Crystal & Symmetry & System & Method & Remark & Result \\
\hline
ZnS & P63mc & (0001) surface, wurtzite structure, 18.8 Å slab, relaxed in the 1×1 cell, cut between atomic planes 2.34 Å apart, with Zn outermost on one side and S on the other, on the side cut with S outermost, for the outermost S atom & DFT (r2SCAN) & may depend on the slab's thickness & z − z_bulk (z along the outward surface normal) 0.05 Å; lateral atomic relaxation from the bulk-truncated position 0.00 Å; QTAIM atomic charge -0.77 e; shortest S-Zn interatomic distance 2.32 Å \\
tungsten disilicide & - & [3-31] step on the (110) surface, C11b, (1×1), one-layer step, vicinal (5 4 -3), 10.2 Å terraces, 6-fold coordinated W (neighbours counted out to 3.13 Å) & DFT (PBEsol) & - & atomic shift from the bulk-truncated position perpendicular to the vicinal plane (positive toward the vacuum) -0.14 Å; mean bond strain with respect to the bulk crystal -3.6 %; centre of gravity of the occupied d states referenced to the Fermi energy -2.27 eV \\
ruthenium dioxide (101) surface & P4₂/mnm, #136 & rutile form, slab 15.3 Å thick, relaxed with (1×1) periodicity, cleavage between atomic layers separated by 0.99 Å, top and bottom terminated by O, for the oxygen lying 1.48 Å deeper than the outermost atom & DFT (r2SCAN) & - & z − z_bulk (z along the outward surface normal) 0.00 Å; lateral atomic relaxation from the bulk-truncated position 0.04 Å; QTAIM atomic charge -0.97 e; shortest O-Ru interatomic distance 1.963 Å \\
pentatitanium trisilicide (0001) surface & P6₃/mcm, #193 & Mn5Si3-type structure, 15.3 Å slab, relaxed in the 1×1 cell, cut between atomic planes 1.28 Å apart, with Ti outermost on one side and Ti and Si on the other, on the side cut with Ti and Si outermost, for the Ti atom 0.18 Å below the outermost atom & DFT (r2SCAN) & r2SCAN probably overstates the clean faces' magnetism & z − z_bulk (z along the outward surface normal) -0.17 Å; lateral atomic relaxation from the bulk-truncated position 0.00 Å; QTAIM atomic charge 1.08 e; shortest Ti-Si interatomic distance 2.541 Å; site-resolved magnetic moment 0.32 μ_B \\
silica (01-12) surface & P3₁21, #152 & α-quartz structure, 16.0 Å slab, relaxed in the 1×1 cell, cut between atomic planes 0.23 Å apart, with O outermost on one side and Si on the other, on the side cut with Si outermost, for the O atom 0.68 Å below the outermost atom & DFT (r2SCAN) & a lower magnetic state may have been missed; may depend on the slab's thickness; the slab may have begun to change phase, so it may depend on the thickness; the clean faces are a reconstruction, which may need heat to form; the indices depend on the axes' setting, which may be turned 180° about c from the usual one & z − z_bulk (z along the outward surface normal) -0.25 Å; lateral atomic relaxation from the bulk-truncated position 0.61 Å; QTAIM atomic charge -1.62 e; shortest O-Si interatomic distance 1.69 Å \\
hafnium disulfide (10-10) surface & P-3m1, #164 & 1T polytype, 15.7 Å slab relaxed in a 1×1 surface cell, cleaved between atomic planes 1.05 Å apart, S-terminated on both sides, surface S atom & r²SCAN+rVV10 & may depend on the slab's thickness & z − z_bulk (z along the outward surface normal) 0.18 Å; lateral atomic relaxation from the bulk-truncated position 0.16 Å; QTAIM atomic charge -1.04 e; shortest S-Hf interatomic distance 2.424 Å \\
hafnium oxide (100) surface & Pca2₁, #29 & polar orthorhombic structure, axes b < c < a, 15.7 Å slab, relaxed in the 1×1 cell, cut between atomic planes 0.17 Å apart, with O outermost on both sides, for the outermost O atom & DFT (r2SCAN) & may depend on the slab's thickness; not fully relaxed & z − z_bulk (z along the outward surface normal) -0.15 Å; lateral atomic relaxation from the bulk-truncated position 0.21 Å; QTAIM atomic charge -1.26 e; shortest O-Hf interatomic distance 1.98 Å \\
titanium nitride & Fm-3m, #225 & open step edge running parallel to [11-2] on N-terminated (111) terraces, unreconstructed monolayer-height step, vicinal (243), L = 8.9 Å, edge termination ranked second in PBEsol energy at midway μ, lowest-coordinated atom 2-fold N, no excess or deficit of atoms, mean over the N atoms having 3 neighbours inside 2.53 Å & DFT (PBEsol) & - & atomic shift from the bulk-truncated position perpendicular to the vicinal plane (positive toward the vacuum) -0.18 Å; mean bond strain with respect to the bulk crystal -9.6 % \\
nickel germanide (001) surface & Pnma, #62 & MnP-type, lattice axes b < a < c, slab thickness 17.4 Å, relaxed 1×1, cut between layers separated by 1.00 Å, Ge outermost on each side, surface Ge atom & DFT (r2SCAN) & - & z − z_bulk (z along the outward surface normal) -0.04 Å; lateral atomic relaxation from the bulk-truncated position 0.01 Å; QTAIM atomic charge 0.17 e; shortest Ge-Ni interatomic distance 2.365 Å \\
titanium diboride (10-10) surface & P6/mmm, #191 & structure type: AlB₂, slab: 15.7 Å, cell: 1×1 (relaxed), plane spacing at cut: 0.87 Å, terminations: B and Ti (opposite sides), face: B-terminated, site: outermost B & DFT (r2SCAN) & r2SCAN probably overstates the clean faces' magnetism & z − z_bulk (z along the outward surface normal) -0.26 Å; lateral atomic relaxation from the bulk-truncated position 0.00 Å; QTAIM atomic charge -0.96 e; d_min(B-B) 1.608 Å \\
nickel monoaluminide & Pm-3m, #221 & kink in a ledge lying along [1-11] on the (110) surface plane, unreconstructed vicinal (6 5 -2) surface, kink spacing 8.3 Å, terrace width 7.7 Å, kink with 0.5 extra Al atoms relative to bulk and terraces, Ni atom with 9 neighbours within 2.98 Å & DFT (PBEsol) & - & atomic shift from the bulk-truncated position perpendicular to the vicinal plane (positive toward the vacuum) -0.17 Å; mean bond strain with respect to the bulk crystal -2.3 %; centre of gravity of the occupied d states referenced to the Fermi energy -2.02 eV \\
rhodium (311) surface & Fm-3m, #225 & slab thickness 16.0 Å, relaxed 1×1 surface cell, interlayer spacing at the cut 1.15 Å, Rh at a depth of 0.96 Å from the outermost atom & DFT (r2SCAN) & r2SCAN probably overstates the clean faces' magnetism & z − z_bulk (z along the outward surface normal) 0.03 Å; lateral atomic relaxation from the bulk-truncated position 0.01 Å; QTAIM atomic charge -0.01 e; d_min(Rh-Rh) 2.6 Å \\
titanium & P6₃/mmc, #194 & open ledge with line direction [1-100] on the (0001)-oriented surface, vicinal (11-29), 6.5 Å terraces, step height 1 ML, no reconstruction, avg. of 2 alternating steps, avg. over Ti sites with CN = 11 for r_cut = 3.41 Å & DFT (PBEsol) & - & atomic shift from the bulk-truncated position perpendicular to the vicinal plane (positive toward the vacuum) -0.02 Å; mean bond strain with respect to the bulk crystal -1.1 %; centre of gravity of the occupied d states referenced to the Fermi energy -1.23 eV \\
diplatinum silicide (110) surface & I4/mmm, #139 & relaxed 1×1 slab, t = 16.7 Å, layer spacing d = 1.39 Å at the cut, as-cleaved Pt/Si surfaces, uppermost Si on the Si surface & DFT (r2SCAN) & - & z − z_bulk (z along the outward surface normal) -0.12 Å; lateral atomic relaxation from the bulk-truncated position 0.00 Å; QTAIM atomic charge 1.14 e; shortest Si-Pt interatomic distance 2.382 Å \\
cobalt aluminide (211) surface & Pm-3m, #221 & 16.1 Å slab model cleaved across an interlayer gap of 1.15 Å, relaxed with (1×1) periodicity, each face ending in Co and Al, Al atom 1.06 Å deeper than the atom nearest the vacuum & DFT (r2SCAN) & - & z − z_bulk (z along the outward surface normal) 0.09 Å; lateral atomic relaxation from the bulk-truncated position 0.02 Å; QTAIM atomic charge 1.84 e; shortest Al-Co interatomic distance 2.375 Å \\
lithium fluoride (111) surface & Fm-3m, #225 & relaxed 1×1 slab, t = 16.1 Å, layer spacing d = 1.15 Å at the cut, as-cleaved Li/F surfaces, uppermost F on the F surface & DFT (r2SCAN) & a lower structure may be missing; may depend on the slab's thickness & z − z_bulk (z along the outward surface normal) -0.13 Å; lateral atomic relaxation from the bulk-truncated position 0.00 Å; QTAIM atomic charge -0.54 e; shortest F-Li interatomic distance 1.884 Å; site-resolved magnetic moment 0.38 μ_B \\
Ga2O3 & C2/m & (111) surface, β-gallia-type structure, axes b < c < a, β = 104°, 17.9 Å slab, relaxed in the 1×1 cell, cut between atomic planes 1.16 Å apart, with O outermost on both sides, on one of the slab's two faces, for the O atom 0.13 Å below the outermost atom & DFT (r2SCAN) & a lower structure may be missing & z − z_bulk (z along the outward surface normal) -0.02 Å; lateral atomic relaxation from the bulk-truncated position 0.13 Å; QTAIM atomic charge -1.27 e; shortest O-Ga interatomic distance 1.814 Å \\
beryllium selenide (110) surface & F-43m, #216 & Be site 0.54 Å under the highest surface atom, optimized 1×1 slab, 18.3 Å thick, cut between layers with spacing d = 1.83 Å, Be + Se termination at both top and bottom & DFT (r2SCAN) & - & z − z_bulk (z along the outward surface normal) -0.43 Å; lateral atomic relaxation from the bulk-truncated position 0.35 Å; QTAIM atomic charge 1.62 e; shortest Be-Se interatomic distance 2.155 Å \\
rhenium (11-20) surface & P6₃/mmc, #194 & slab thickness 16.5 Å, relaxed 1×1 surface cell, interlayer spacing at the cut 1.38 Å, Re at a depth of 1.15 Å from the outermost atom & DFT (r2SCAN) & in r2SCAN the structure is unstable, or nearly so, even before it's strained & z − z_bulk (z along the outward surface normal) 0.08 Å; lateral atomic relaxation from the bulk-truncated position 0.03 Å; QTAIM atomic charge 0.00 e; d_min(Re-Re) 2.523 Å \\
lithium tantalate (10-11) surface & R3c, #161 & LiNbO₃-type, slab thickness 16.9 Å, relaxation in 1×1 periodicity, corrugated cleavage interlocking by 0.60 Å, O outermost on each face, O lying 2.49 Å under the outermost atom of one face & DFT (r2SCAN) & may depend on the slab's thickness; the slab may have begun to change phase, so it may depend on the thickness & z − z_bulk (z along the outward surface normal) -0.11 Å; lateral atomic relaxation from the bulk-truncated position 0.20 Å; QTAIM atomic charge -1.23 e; shortest O-Ta interatomic distance 1.857 Å \\
ruthenium aluminide (311) surface & Pm-3m, #221 & relaxed 1×1 slab, t = 16.2 Å, layer spacing d = 0.45 Å at the cut, as-cleaved Ru/Al surfaces, Al at 0.82 Å inward of the outermost atom on the Al surface & DFT (r2SCAN) & r2SCAN probably overstates the clean faces' magnetism & z − z_bulk (z along the outward surface normal) -0.10 Å; lateral atomic relaxation from the bulk-truncated position 0.10 Å; QTAIM atomic charge 1.69 e; shortest Al-Ru interatomic distance 2.492 Å; site-resolved magnetic moment 0.01 μ_B \\
lead sulfide (111) surface & Fm-3m, #225 & Pb atom 1.28 Å below the topmost atom on the S-terminated side of a relaxed 17.3 Å thick (1×1) slab, other side Pb-terminated, cleaved between planes 1.73 Å apart & DFT (r2SCAN) & may depend on the slab's thickness & z − z_bulk (z along the outward surface normal) 0.62 Å; lateral atomic relaxation from the bulk-truncated position 0.00 Å; QTAIM atomic charge 1.04 e; shortest Pb-S interatomic distance 2.754 Å; site-resolved magnetic moment 0.05 μ_B \\
Pd₂Al₃ (10-10) surface & P-3m1, #164 & D513 structure, 18.2 Å slab, relaxed in the 1×1 cell, cut between atomic planes 1.22 Å apart, with Al outermost on one side and Pd and Al on the other, on the side cut with Al outermost, for the Pd atom 1.08 Å below the outermost atom & DFT (r2SCAN) & - & z − z_bulk (z along the outward surface normal) 0.07 Å; lateral atomic relaxation from the bulk-truncated position 0.07 Å; QTAIM atomic charge -2.75 e; shortest Pd-Al interatomic distance 2.398 Å \\
Ru & P63/mmc & close-packed steps (A and B in turn) on the (0001) surface, unreconstructed, one layer high, from the vicinal (01-14) surface with terraces 4.7 Å wide, with two sorts of step in turn, for the Ru atom with 11 neighbours within 3.15 Å & DFT (PBEsol) & - & atomic shift from the bulk-truncated position perpendicular to the vicinal plane (positive toward the vacuum) 0.05 Å; mean bond strain with respect to the bulk crystal 0.0 %; centre of gravity of the occupied d states referenced to the Fermi energy -3.07 eV \\
hafnium nitride (111) surface & Fm-3m, #225 & 15.7 Å slab cleaved between layers 1.31 Å apart to expose N and Hf on opposite faces, positions optimized in the 1×1 cell, hafnium lying 0.78 Å below the highest atom of the nitrogen face & DFT (r2SCAN) & r2SCAN probably overstates the clean faces' magnetism & z − z_bulk (z along the outward surface normal) 0.25 Å; lateral atomic relaxation from the bulk-truncated position 0.00 Å; QTAIM atomic charge 2.25 e; shortest Hf-N interatomic distance 2.002 Å; site-resolved magnetic moment 0.00 μ_B \\
Ni₂Al₃ (10-10) surface & P-3m1, #164 & D513 structure, 17.3 Å slab, relaxed in the 1×1 cell, cut between atomic planes 1.16 Å apart, with Al outermost on one side and Ni and Al on the other, on the side cut with Al outermost, for the Al atom 1.09 Å below the outermost atom & DFT (r2SCAN) & - & z − z_bulk (z along the outward surface normal) -0.01 Å; lateral atomic relaxation from the bulk-truncated position 0.05 Å; QTAIM atomic charge 1.50 e; shortest Al-Ni interatomic distance 2.431 Å \\
hafnium disilicide (100) surface & Cmcm, #63 & C49 structure, axes c < a < b, 16.5 Å slab, relaxed in the 1×1 cell, a cut that shares one atomic plane's atoms between the two sides, with 1 Hf and 1 Si per cell outermost on one side and 1 Hf and 3 Si per cell on the other, on the side cut with 1 Hf and 3 Si per cell outermost, for the outermost Si atom & DFT (r2SCAN) & r2SCAN probably overstates the clean faces' magnetism & z − z_bulk (z along the outward surface normal) 0.90 Å; lateral atomic relaxation from the bulk-truncated position 2.29 Å; QTAIM atomic charge -0.12 e; d_min(Si-Si) 2.326 Å; site-resolved magnetic moment 0.00 μ_B \\
scandium nitride (211) surface & Fm-3m, #225 & slab thickness: 15.6 Å, surface cell: 1×1 (relaxed), spacing of the cleaved atomic planes: 0.92 Å, termination: Sc/N on each side, site: outermost Sc & DFT (r2SCAN) & may depend on the slab's thickness & z − z_bulk (z along the outward surface normal) 0.45 Å; lateral atomic relaxation from the bulk-truncated position 2.03 Å; QTAIM atomic charge 1.61 e; shortest Sc-N interatomic distance 1.961 Å \\
cadmium sulfide (110) surface & F-43m, #216 & 18.7 Å thick slab, relaxed (1×1) surface cell, cleaved between planes 2.08 Å apart, both surfaces terminated by Cd and S, topmost S atom & DFT (r2SCAN) & - & z − z_bulk (z along the outward surface normal) 0.14 Å; lateral atomic relaxation from the bulk-truncated position 0.11 Å; QTAIM atomic charge -0.84 e; shortest S-Cd interatomic distance 2.461 Å \\
titanium disilicide (01-12) surface & P6₂22, #180 & C40 structure, 15.3 Å slab relaxed in the 1×1 cell, cleaved between atomic planes 0.44 Å apart with 1 Si per cell outermost on one face and 2 Si per cell on the other, face with 1 Si per cell outermost, Ti atom 0.57 Å below the outermost atom & DFT (r2SCAN) & r2SCAN probably overstates the clean faces' magnetism & z − z_bulk (z along the outward surface normal) 0.00 Å; lateral atomic relaxation from the bulk-truncated position 0.33 Å; QTAIM atomic charge 1.11 e; shortest Ti-Si interatomic distance 2.448 Å \\
C & Fd-3m & (310) surface, 18.0 Å slab, relaxed in the 1×1 cell, a cut that shares one atomic plane's atoms between the two sides, for the C atom 0.82 Å below the outermost atom & DFT (r2SCAN) & - & z − z_bulk (z along the outward surface normal) -0.04 Å; lateral atomic relaxation from the bulk-truncated position 0.17 Å; QTAIM atomic charge 0.00 e; d_min(C-C) 1.41 Å \\
Sb & R-3m & (01-12) surface, A7 structure, 15.8 Å slab, relaxed in the 1×1 cell, cut between atomic planes 2.92 Å apart, for the outermost Sb atom & DFT (r2SCAN) & may depend on the slab's thickness & z − z_bulk (z along the outward surface normal) -0.27 Å; lateral atomic relaxation from the bulk-truncated position 0.33 Å; QTAIM atomic charge -0.01 e; d_min(Sb-Sb) 2.876 Å \\